| crystal | symmetry | measured | functional | result |
|---|---|---|---|---|
| hafnium nitride iodide | R-3m | - | DFT-HSE06 | calculated minimum direct energy gap 2.98 eV |
| Li<sub>2</sub>HfBr<sub>6</sub> | P-31m | - | r2SCAN+rVV10 | calculated minimum direct energy gap 3.39 eV |
| La<sub>3</sub>GaO<sub>6</sub> | R-3 | - | DFT-HSE06 | calculated minimum direct energy gap 5.70 eV; ρ 6.59 g/cm3; energy relative to competing phases 182 meV atom⁻¹ |
| Zn2In2S5 | R3m | band gap 2.65 eV (IIIa, 77 K, direct, E perpendicular to c, reflection) | DFT-HSE06 | calculated minimum direct energy gap 0.90 eV |